B3LYP-D4/C-PCM with no outer waters run on [MgBr(H2O)5]+ in aqueous media, singlet state, octahedral geometry finished: O–H bond length for the most positively charged H = 0.970 Å, ZPE = 319.3 kJ mol⁻¹, coordination number of Mg = 6
B3LYP-D4/C-PCM with no outer waters run on [Hf(C2H2O3)(H2O)6]2+ in water, dodecahedral, singlet, ligand bound by 1 alcohol O and 1 carboxyl O; ligand, in any protonation state: glycolate finished: O–H bond length for the most positively charged H = 0.972 Å, ZPE = 509.2 kJ mol⁻¹, coordination number of Hf = 8
B3LYP-D4/C-PCM with no outer waters run on aqueous [TiCl3(OH)(H2O)2]⁻, octahedral, doublet finished: O–H bond length for the most positively charged H = 0.971 Å, ZPE = 167.4 kJ mol⁻¹, coordination number of Ti = 6